gaseous SiMe2(OMe)⁻, singlet, anion of: methoxodimethylsilicon
functional: ωB97X-D3(BJ)
Hirshfeld partial charge on silicon: -0.11 e
Hirshfeld charge q of the least positively charged methyl ligand: -0.27 e
most positive Hirshfeld charge of an individual coordinated methyl group: -0.26 e
net Hirshfeld charge on the methoxide ligand: -0.35 e

gaseous SiH2(OMe2)⁺, doublet, cation of: (dimethyl ether)dihydridosilicon
functional: ωB97X-D3(BJ)
Hirshfeld partial charge on silicon: 0.48 e
charge from Hirshfeld population analysis on each terminal H bound to the central Si: -0.02 e
Hirshfeld charge on the dimethyl ether ligand: 0.56 e
Hirshfeld spin density on Si: 0.79
Hirshfeld spin population per terminal H on the central Si: 0.06
Hirshfeld spin population on the dimethyl ether ligand: 0.08

gaseous SiMe(NMe2)2⁺, singlet, cation of: bis(dimethylamido)(methyl)silicon
functional: ωB97X-D3(BJ)
Hirshfeld partial charge on silicon: 0.63 e
methyl ligand charge (Hirshfeld): 0.07 e
q_Hirshfeld per NMe2 ligand: 0.15 e

gaseous SiH(NH2)2, name: diamidohydridosilicon
functional: ωB97X-D3(BJ)
Hirshfeld partial charge on silicon: 0.27 e
Hirshfeld charge of the monatomic H ligand on the Si center: -0.09 e
Hirshfeld q(NH2) per ligand: -0.08 e
Hirshfeld spin density on Si: 0.71
Hirshfeld spin population on the terminal H atom bonded to the central Si: 0.09
Hirshfeld spin population on each NH2 ligand: 0.11

gaseous SiClBrI2⁻, doublet, anion of: bromochlorodiiodosilane
functional: ωB97X-D3(BJ)
Hirshfeld partial charge on silicon: 0.10 e
Hirshfeld partial charge on chlorine: -0.21 e
Hirshfeld partial charge on bromine: -0.22 e
q_Hirshfeld per I atom: -0.34 e
Hirshfeld spin density on Si: 0.36
Hirshfeld spin density on Cl: 0.04

gaseous SiBrI2, name: bromodiiodosilyl radical
functional: ωB97X-D3(BJ)
Hirshfeld partial charge on silicon: 0.17 e
Hirshfeld partial charge on bromine: -0.08 e
q_Hirshfeld per I atom: -0.04 e
Hirshfeld spin density on Si: 0.58
Hirshfeld spin density on Br: 0.12
Hirshfeld Nα − Nβ for each I atom: 0.15

gaseous SiClBr2I, name: dibromochloroiodosilane
functional: ωB97X-D3(BJ)
Hirshfeld partial charge on silicon: 0.25 e
Hirshfeld partial charge on chlorine: -0.09 e
q_Hirshfeld per Br atom: -0.07 e
Hirshfeld partial charge on iodine: -0.03 e

gaseous SiCl2(NHtBu)⁺, singlet, cation of: (tert-butylamido)dichlorosilicon
functional: ωB97X-D3(BJ)
Hirshfeld partial charge on silicon: 0.61 e
q_Hirshfeld per Cl atom: 0.07 e
Hirshfeld charge on the tert-butylamido ligand: 0.23 e

gaseous SiH2(NHMe2), name: (dimethylamine)dihydridosilicon
functional: ωB97X-D3(BJ)
Hirshfeld partial charge on silicon: -0.09 e
charge from Hirshfeld population analysis on each terminal H bound to the central Si: -0.13 e
Hirshfeld charge on the dimethylamine ligand: 0.35 e

gaseous SiCl3(Me-amd)⁺, doublet, cation of: trichloro(N,N'-dimethylacetamidinato)silane
functional: ωB97X-D3(BJ)
Hirshfeld partial charge on silicon: 0.38 e
lowest Hirshfeld partial charge on any Cl atom: -0.09 e
highest net charge on an individual chlorine atom from Hirshfeld population analysis: -0.06 e
Hirshfeld charge on the N,N'-dimethylacetamidinato ligand: 0.82 e
Hirshfeld spin density on Si: 0.02
lowest Hirshfeld spin population on a single Cl atom: 0.00

gaseous SiI(NMe2)2⁻, singlet, anion of: bis(dimethylamido)iodosilicon
functional: ωB97X-D3(BJ)
Hirshfeld partial charge on silicon: 0.06 e
Hirshfeld partial charge on iodine: -0.51 e
q_Hirshfeld per NMe2 ligand: -0.28 e

gaseous SiMe(CF3), name: methyl(trifluoromethyl)silicon
functional: ωB97X-D3(BJ)
Hirshfeld partial charge on silicon: 0.28 e
methyl ligand charge (Hirshfeld): -0.08 e
Hirshfeld charge on the CF₃ group: -0.20 e

gaseous Si(iPr)F2⁻, singlet, anion of: difluoro(isopropyl)silicon
functional: ωB97X-D3(BJ)
Hirshfeld partial charge on silicon: -0.07 e
Hirshfeld charge q(iPr): -0.34 e
q_Hirshfeld per F atom: -0.30 e

gaseous SiMe3(nPr), name: trimethyl(propyl)silane
functional: ωB97X-D3(BJ)
Hirshfeld partial charge on silicon: 0.38 e
Hirshfeld charge per methyl ligand: -0.10 e
Hirshfeld charge on the propyl ligand: -0.09 e

gaseous Si(nPr)F3⁺, doublet, cation of: trifluoro(propyl)silane
functional: ωB97X-D3(BJ)
Hirshfeld partial charge on silicon: 0.73 e
Hirshfeld charge on the propyl ligand: 0.64 e
q_Hirshfeld per F atom: -0.12 e
Hirshfeld spin density on Si: 0.15
Hirshfeld spin population on the propyl ligand: 0.76
Hirshfeld Nα − Nβ for each F atom: 0.04

gaseous SiF2(NHtBu)⁺, singlet, cation of: (tert-butylamido)difluorosilicon
functional: ωB97X-D3(BJ)
Hirshfeld partial charge on silicon: 0.89 e
q_Hirshfeld per F atom: -0.10 e
Hirshfeld charge on the tert-butylamido ligand: 0.30 e